DFT results

Within GGA-PBE, MgZrAu2 (Fm-3m) is found to have a modulus of elasticity in shear of 34 GPa and a Young's modulus (Y) of 94 GPa.
Within r2SCAN+U, uranium monoxide (R-3m) is found to have a ΔEf of -2.41 eV per atom.
Rb2NaAu3Bi2 (P21/m) was studied in r2SCAN+rVV10, where its magnetic moment equals 0.00 μB per atom.
chromium(II) chloride (Cc) was studied in r2SCAN meta-GGA, where its ρ_calc equals 2.92 g/cm3, its formation energy ΔEcp relative to the most competing phases equals 19 meV atom⁻¹ and its cohesive energy (E_coh) equals 3.41 eV per atom. Experimentally, CrCl2 (Pnnm) has a density of 2.88 g/cm³ (298 K) and a cohesive energy of 3.58 eV per atom (heats of formation).
Li2CaMgC4N2 (Cm) (no spin) was studied in r2SCAN meta-GGA, where its calculated E_gap equals 2.71 eV.
Cs2NaP (R3m) was studied in r2SCAN+rVV10, where its atomic volume equals 38.5 Å^3/atom.
MgAl2O3(TeO3) (R-3) was studied in r2SCAN+rVV10, where its ρ_calc equals 4.41 g/cm3, its formation energy ΔEcp relative to the most competing phases equals 117 meV atom⁻¹ and its cohesive energy (E_coh) equals 5.44 eV per atom.
NaSnSb (P63mc) was studied in GGA-PBE, where its ρ_calc equals 4.46 g/cm3, its formation energy ΔEcp relative to the most competing phases equals -16 meV atom⁻¹, its cohesive energy (E_coh) equals 2.56 eV per atom and its density of states at the Fermi level equals 0.09 per eV per atom.
Within r2SCAN+rVV10, MnNbV2O6 (R3) is found to have a magnetic moment of 0.00 μB per atom.
Ag3CuI4 (P-43m) was studied in HSE06 hybrid DFT, where its magnetic moment equals 0.00 μB per atom.
Na3GdCl6 (R-3) was studied in r2SCAN meta-GGA (remark: the magnetic order is undecided), where its largest atomic magnetic moment equals 6.95 μ_B, its μ_0M_s equals 0.30 T and its E(lowest non-FM order) − E(FM) equals 0.0 meV per magnetic atom.
TbCo2Ge2 (I4/mmm) was studied in GGA-PBE (remark: 4f moments left out), where its magnetic moment equals 0.00 μB per atom.
Tl2Cd3Se4 (Ibam) was studied in r2SCAN+rVV10, where its atomic volume equals 28.3 Å^3/atom.
Sr3Fe2O4F4 (Imm2) was studied in r2SCAN+U, where its ΔEf equals -2.97 eV per atom.
PbHf2O5 (Amm2) was studied in GGA-PBE, where its atomic volume equals 14.5 Å^3/atom.
Within r2SCAN meta-GGA, Cs2AgZnF6 (P42/mnm) (remark: the magnetic order is undecided) is found to have a magnetic moment of 0.00 μB per atom.
Within r2SCAN+rVV10, ordered Mg0.5Cd0.5S (P21/c) is found to have an atomic volume of 21.7 Å^3/atom.
Within r2SCAN+U+rVV10, MnRuBr6 (R-3) (remark: the magnetic order is undecided) is found to have a largest atomic magnetic moment of 4.48 μ_B, a μ_0M_s of 0.17 T and an E(lowest non-FM order) − E(FM) of 5 meV per magnetic atom.
beta-lithium gallate was studied in G0W0 from r2SCAN, where its calculated direct–fundamental quasiparticle gap difference (G₀W₀, electron–hole interaction neglected) equals 0.00 eV.
LuMoF5 (P4/m) was studied in r2SCAN+U, where its ΔEf equals -3.39 eV per atom.
GdCuAs2 (I4/mmm) was studied in r2SCAN meta-GGA, where its ρ_calc equals 8.08 g/cm3, its formation energy ΔEcp relative to the most competing phases equals 15 meV atom⁻¹, its cohesive energy (E_coh) equals 4.32 eV per atom and its density of states at the Fermi level equals 0.20 per eV per atom.
Within r2SCAN+rVV10, Cu3(SeO3)2Cl2 (C2/m) is found to have a ρ_calc of 4.39 g/cm3, a formation energy ΔEcp relative to the most competing phases of 0 meV atom⁻¹ and a cohesive energy (E_coh) of 3.71 eV per atom.
AcCuS2 (Cmc21) was studied in r2SCAN meta-GGA, where its magnetic moment equals 0.00 μB per atom.
Within HSE06 hybrid DFT, ScSn2TaO6 (R3m) is found to have a calculated E_gap of 3.60 eV.
HfNiBe (Pnma) was studied in r2SCAN meta-GGA, where its ΔEf equals -0.41 eV per atom.
Li2YNiSi2 (Cmcm) was studied in GGA-PBE, where its magnetic moment equals 0.00 μB per atom.
Ba4Fe3HfO12 (Cm) was studied in HSE06 hybrid DFT, where its ΔEf equals -2.36 eV per atom.
Within r2SCAN+U, AgVF7 (Cmcm) is found to have a ΔEf of -2.14 eV per atom.
Ce2Mn2Cu6Zn9 (R-3m) was studied in GGA-PBE, where its largest atomic magnetic moment equals 3.09 μ_B, its μ_0M_s equals 0.00 T and its magnitude of the spin polarization at the Fermi level equals 0.0 %.
LiYCu2P2 (P-3m1) was studied in r2SCAN meta-GGA, where its modulus of elasticity in shear equals 62 GPa and its Young's modulus (Y) equals 152 GPa.
LiScNiSi (F-43m) was studied in GGA-PBE, where its magnetic moment equals 0.00 μB per atom.
Within r2SCAN+rVV10, Mn2ZnSb2 (P42/nmc) is found to have a ΔEf of -0.09 eV per atom.